Calculations on Mg-Zr codoped zincblende Al0.75Sc0.25N with 8.33% and 8.33% of the cations replaced, respectively (no applied stress, one SQS realization with cell contents Al28Sc12Zr4Mg4N48) with HSE06 on r²SCAN+rVV10 geometries (remark: this method missed its lab check) yield a theoretical VBM–CBM gap (counting any defect levels) of 3.26 eV.
Calculations on an ordered monolayer of the carboxylic acid C7H6O2 (R-COOH → RCOO* + ½ H2, R = phenyl) on clean Re(0001) single-crystal surface (coverage 4.36 molecules nm⁻², 2 per surface cell) with r²SCAN+rVV10 on rev-vdW-DF2 geometries (remark: not checked against measurements; a ring has leant over, and binds through its carbons) yield a grafting energy per molecule from the vapour onto the ungrafted surface (favourable when negative) of -2.07 eV.
With PBEsol (partly with r²SCAN force constants) + T-matrix, we obtain for Li replacing In in bixbyite indium sesquioxide (C2 site of the In sublattice, net charge -2) (remark: not checked against measurements; the defect's scattering is probably a little low; a charged defect's resonance can depend on the cell's size; the change in the bonds probably reaches beyond the atoms calculated; rough, as an atom is too loosely held to be harmonic) a frequency of the lowest phonon-scattering resonance, sharp or broad, determined from scattering phase shifts of 4.6 THz.
With r²SCAN+rVV10, we obtain for scandium and vanadium co-doped ZrO2, antipolar orthorhombic phase (Pbca), at 6.25% and 6.25% of cation sites, respectively (no applied stress, one SQS realization with cell contents Zr28Sc2V2O64) (remark: not checked against measurements) a ΔE relative to the polar Pca2_1 phase of 3.6 meV per formula unit.
Calculations on anatase TiO2:S (1 S_O per 16 f.u.) (stress σ = 0) with r²SCAN+rVV10 (remark: this method missed its lab check; the rutile cell can't hold a distortion that may lower it; these methods wrongly put other TiO2 phases below rutile) yield a relative energy (rutile = 0) of 2.5 meV per formula unit.
Calculations on 4H-SiC (P63mc) doped with 7.6×10²⁰ cm⁻³ Mg (1.56% of the Si sublattice) (periodic neutral impurity centers of 3m symmetry, pseudo-cubic site with a first shell of 4 C, pristine r2SCAN lattice vectors, non-SOC calculation) with HSE06 on r²SCAN geometries (remark: not checked against measurements; another form is close in energy, and other methods may prefer it) yield a spin magnetic moment per dopant atom of 2 μB, a Mg local moment of 0.05 μB and a magnetic moment on the nearest neighbors of Mg of 0.71 μB.
Calculations on a Ga atom (bonded to 5 O; 2.46 Å from the defect) at interstitial H (charge +1; as a hydroxyl; nearest metals Zn at 2.3 Å, Zn at 2.4 Å, Ga at 2.5 Å, Zn at 2.6 Å and Ga at 2.7 Å) in amorphous In-Ga-Zn-O (In:Ga:Zn = 1:3:6) with r²SCAN (remark: not checked against measurements; a learned potential made the glass; without the cell's charged background, about 0.2 eV higher per unit of positive charge; with the core hole its sign may differ) yield an initial-state ΔBE(Ga 1s) vs. the Ga mean in the defect-free film of 0.09 eV and an initial-state gallium 1s core-electron binding energy minus that of the same atom without the defect of 0.29 eV.
With ωB97M-V//ωB97X-D3(BJ), we obtain for gaseous Ni(Me-amd)2 (name: bis(N,N'-dimethylacetamidinato)nickel) (remark: not checked against measurements) an adiabatic ionization energy of 6.51 eV, an adiabatic electron affinity (AEA) of 0.26 eV and a VDE of the anion of 0.88 eV.
Calculations on Nb replacing Ta in N6Ta5 (P6_3/mcm) (energetically preferred site among the inequivalent ones) with PBEsol on r²SCAN geometries (remark: not checked against measurements) yield a heat of solution of niobium (references: bulk Nb and bulk Ta) of -0.06 eV.
With RPBE//rev-vdW-DF2, we obtain for the reaction CH3CH2CH2CH3* → CH3CH2CH2CH2* + H* on Si-terminated TiSi(210) (axes b < c < a) a saddle-point energy with respect to the gaseous reactant of 1.65 eV.
With LAK with a full core hole on r²SCAN geometries, we obtain for an O atom (neighbours Ga at 1.84 Å (which has 5 O), Ga at 1.85 Å (4 O), Ga at 1.94 Å (5 O), Ga at 2.30 Å (5 O)) in amorphous oxide of Ga and Zn in the atomic ratio 5:1 (defect-free quenched configuration #2, spectral broadening 1 eV, measured ZnO peak used as the energy calibration standard) (remark: not checked against measurements; a learned potential made the glass) a maximum cross-section σ_max of the 1st of 3 O K-edge absorption peaks of 1.09 Mb, an O K-edge XANES peak height (absolute cross section, 2nd of 3 peaks) of 0.96 Mb and a photoabsorption cross-section σ at the 3rd of 3 O K-edge peaks of 0.44 Mb.
Calculations on In-P bond breaking by acid hydrolysis (H3O⁺, aqueous) in the InCl2(H2O)-PH2 cluster model of InP (hydrolytic pathway, 1 M etchant, 3 added explicit waters) with PBE0-D3(BJ)/SMD//B3LYP-D4 (remark: this method missed its lab check; the change with temperature is unreliable; the metal has fewer neighbors than in many solids, so may react far more easily than its film; the metal may hold too few waters; ωB97M-V's barriers on metals are below measured ones) yield a decadic logarithm of the Eyring–Polanyi rate per bond in s⁻¹ at 80 °C with etchant at 1 mol dm⁻³ of 2.7 and a decadic logarithm of the Eyring–Polanyi rate per bond in s⁻¹ at 160 °C with etchant at 1 mol dm⁻³ of 2.8.